Formula  System  Method  Remark  log10(rate/s⁻¹) per free site from the gas at 1 Torr, 100 °C  log10(rate/s⁻¹) per free site from the gas at 1 Torr, 200 °C  log10(rate/s⁻¹) per free site from the gas at 1 Torr, 300 °C  log10(rate/s⁻¹) per free site from the gas at 1 Torr, 400 °C  log10 of the rate coefficient in s⁻¹ for crossing the barrier out of the adsorbed state at 100 °C  log10 of the rate coefficient in s⁻¹ for crossing the barrier out of the adsorbed state at 200 °C
α-cristobalite SiO2(101) with 4.9 single silanols per nm²  reaction O-Sb(OEt)2* + H2S → O-Sb(OEt)(SH)* + EtOH (co-reactant's ligand exchange; following O-H* + Sb(OEt)3 → O-Sb(OEt)2* + EtOH; the grafted Sb is bonded to one O of the surface), 1.63 nm² cell  transition-state theory on r2SCAN+rVV10  this method missed its lab check on barriers  1.5  1.5  1.5  1.5  6.4  7.4